Simulation summary

| Formula | Space group | System | Method | Result |
|---|---|---|---|---|
| La-Cu-Ga compound LaCu₂Ga₃ | P6/mmm | - | r²SCAN | electronic density of states near the Fermi level (within about 0.2 eV) 0.282 states/eV per atom |
| La₂ZrScGe₂ (lanthanum zirconium scandium germanide) | Immm | at 2 gigapascals | PBEsol | electronic density of states near the Fermi level (within about 0.2 eV) 1.311 states/eV per atom |
| NiAs-type VS | - | - | r²SCAN | electronic density of states near the Fermi level (within about 0.2 eV) 0.759 states/eV per atom; avg. Fermi velocity vF 3.566 10⁵ m/s |
| TaNi2Si2 | I4/mmm | on the lattice of HfNi2Si2 | HSE06 | electronic density of states near the Fermi level (within about 0.2 eV) 0.267 states/eV per atom |
| WTaS₃Se | P3m1 | - | r²SCAN | electronic density of states near the Fermi level (within about 0.2 eV) 0.405 states/eV per atom |
| V2Fe | Fddd | - | r²SCAN | electronic density of states near the Fermi level (within about 0.2 eV) 0.775 states/eV per atom; GH 77.16 GPa; Hill-averaged Young's modulus 207.8 GPa; ν_VRH 0.347; aggregate compressional wave velocity VP 6.770 km s⁻¹; polycrystalline shear wave velocity 3.280 km s⁻¹ |
| Lu₂RuP (lutetium ruthenium phosphide) | Amm2 | - | PBEsol | electronic density of states near the Fermi level (within about 0.2 eV) 0.500 states/eV per atom; avg. Fermi velocity vF 3.591 10⁵ m/s; GH 51.51 GPa; Hill-averaged Young's modulus 134.4 GPa; direction-averaged Drude plasma frequency 3.186 eV; directionally averaged resistivity–mean free path product 21.26 10⁻¹⁶ Ω m² |
| Co₂Zn₂Ge (cobalt zinc germanide) | P3̄m1 | uniaxial [112̄0] strain of -2.4% | PBEsol | electronic density of states near the Fermi level (within about 0.2 eV) 0.622 states/eV per atom; elastic strain energy 4.070 meV atom⁻¹; uniaxial stress (tension positive) -3.967 GPa |
| Ru-Pt compound RuPt₄ | I4/m | - | BLYP | electronic density of states near the Fermi level (within about 0.2 eV) 1.385 states/eV per atom |
| NbRu₅Si₄ (niobium ruthenium silicide) | P4/mmm | - | r²SCAN | electronic density of states near the Fermi level (within about 0.2 eV) 0.353 states/eV per atom |
| ZrSSe | R-3m | on the lattice of PtSSe | optB88-vdW | electronic density of states near the Fermi level (within about 0.2 eV) 0.109 states/eV per atom |
| CdSe (cadmium selenide) | Fm3̄m | +2% biaxial strain parallel to (001), zero out-of-plane strain | optB86b-vdW | electronic density of states near the Fermi level (within about 0.2 eV) 0.343 states/eV per atom; avg. Fermi velocity vF 3.830 10⁵ m/s; elastic strain energy 7.534 meV atom⁻¹; mean in-plane stress (negative in compression) 2.753 GPa |
| Zr-Pd-Sn compound ZrPdSn | P6₃mc | - | r2SCAN+rVV10 | electronic density of states near the Fermi level (within about 0.2 eV) 0.257 states/eV per atom; energy relative to the F4̄3m phase 70.03 meV atom⁻¹ |
| Ti₂Cu₂Si₂AsP | P4mm | - | AM05 | electronic density of states near the Fermi level (within about 0.2 eV) 0.295 states/eV per atom |
| Si₂CGe | P4̄m2 | - | GFN1-xTB (tight binding) | electronic density of states near the Fermi level (within about 0.2 eV) 0.158 states/eV per atom; avg. Fermi velocity vF 2.907 10⁵ m/s |
| LaIrAs | I41md | -2% biaxial strain in the (100) plane | HSE06 | electronic density of states near the Fermi level (within about 0.2 eV) 0.454 states/eV per atom; elastic strain energy 7.190 meV atom⁻¹; mean in-plane stress (negative in compression) -3.251 GPa |
| Hf2Ru | P-3m1 | - | r2SCAN+rVV10 | electronic density of states near the Fermi level (within about 0.2 eV) 1.159 states/eV per atom |
| Ta-V-Fe-Co compound Ta₂VFeCo₂ | C2/m | - | PBEsol | electronic density of states near the Fermi level (within about 0.2 eV) 1.131 states/eV per atom |
| Ba-La-Ru compound BaLa₂Ru | R3m | - | r²SCAN | electronic density of states near the Fermi level (within about 0.2 eV) 0.755 states/eV per atom |
| half-Heusler MgPtSb | F-43m | +1% biaxial strain in the (110) plane | r²SCAN | electronic density of states near the Fermi level (within about 0.2 eV) 0.393 states/eV per atom; avg. Fermi velocity vF 8.332 10⁵ m/s; elastic strain energy 1.934 meV atom⁻¹; mean in-plane stress (negative in compression) 1.452 GPa |
| SrHfP₂ (strontium hafnium phosphide) | R3̄m | - | mBEEF | electronic density of states near the Fermi level (within about 0.2 eV) 0.080 states/eV per atom |
| Pd₃WSe₅ (palladium tungsten selenide) | R3 | - | optB86b-vdW | electronic density of states near the Fermi level (within about 0.2 eV) 0.477 states/eV per atom |
| Hf₂InN (hafnium indium nitride) | P6₃/mmc | - | PBEsol | electronic density of states near the Fermi level (within about 0.2 eV) 0.354 states/eV per atom; GH 96.69 GPa; Hill-averaged Young's modulus 240.8 GPa; second-order elastic constant C11 286.6 GPa; second-order elastic constant C12 80.65 GPa; second-order elastic constant C13 106.6 GPa |
| Ga₃AlNAs₃ | Cm | - | r²SCAN | electronic density of states near the Fermi level (within about 0.2 eV) 0.028 states/eV per atom |
| Nb-Pt-Al compound NbPtAl₂ | P4/mmm | +1.5% strain along [001], no Poisson relaxation | LDA | electronic density of states near the Fermi level (within about 0.2 eV) 0.465 states/eV per atom; avg. Fermi velocity vF 4.251 10⁵ m/s |
| Y₃NbN₄ (yttrium niobium nitride) | Cmmm | - | HSE06 | electronic density of states near the Fermi level (within about 0.2 eV) 0.184 states/eV per atom |
| Ru-Al compound Ru₅Al | P6̄2m | using the Cu₅Al cell parameters | LDA+SOC | electronic density of states near the Fermi level (within about 0.2 eV) 1.075 states/eV per atom |
| LuCoIrGe₂ (lutetium cobalt iridium germanide) | I4̄m2 | -0.75% (001) biaxial strain | rev-vdW-DF2 | electronic density of states near the Fermi level (within about 0.2 eV) 0.415 states/eV per atom; elastic strain energy 1.369 meV atom⁻¹; mean in-plane stress (negative in compression) -1.906 GPa |
| Zr₃MoCN₃ | Amm2 | - | rMS-RPBEl | electronic density of states near the Fermi level (within about 0.2 eV) 0.337 states/eV per atom |
| CaZn₄Si₃ (calcium zinc silicide) | P4/mmm | - | r2SCAN+SOC | electronic density of states near the Fermi level (within about 0.2 eV) 0.183 states/eV per atom |
| Ca-Mg-Zn compound CaMgZn | I4mm | - | PBEsol | electronic density of states near the Fermi level (within about 0.2 eV) 0.512 states/eV per atom; avg. Fermi velocity vF 6.232 10⁵ m/s; direction-averaged Drude plasma frequency 5.607 eV; bare in-plane plasma frequency ωp,ab 5.614 eV; Drude ħω_p (c-axis component) 5.593 eV; directionally averaged resistivity–mean free path product 12.34 10⁻¹⁶ Ω m² |
| Ca-Ag-Cu compound CaAgCu₄ | F4̄3m | - | HSE06 | electronic density of states near the Fermi level (within about 0.2 eV) 0.378 states/eV per atom |